{"compound": "trigonal AlGa5P6", "space_group": "P3m1, #156", "method": "DFT (PBE)", "lattice parameter a [Å]": 3.882, "unit cell dimension c [Å]": 19.18, "mass per unit volume [g/cm³]": 3.723, "average distance from each atom to its closest neighbor [Å]": 2.381}
{"compound": "orthorhombic Cu2NiCo", "space_group": "Pmm2, #25", "system": "uniaxial [001] strain of +1.5%", "method": "DFT (PBE)", "lattice parameter a [Å]": 2.479, "b [Å]": 4.211, "unit cell dimension c [Å]": 4.428, "mass per unit volume [g/cm³]": 8.792, "average distance from each atom to its closest neighbor [Å]": 2.479, "minimum distance from Co to its nearest neighbors [Å]": 2.479}